Computed values

[DFT-r2SCAN] WCr (space group Pm3̄m): formation energy per atom = 0.14 eV/atom
[HSEsol] BiIn₂AsO₆ (space group R3): formation energy per atom = -1.41 eV/atom
[r2SCAN+U] Cu₅AuGe₅BO₁₈ (space group P1): formation energy per atom = -1.39 eV/atom
[DFT-r2SCAN] PaMn₂ (space group Fd3̄m): formation energy per atom = -0.02 eV/atom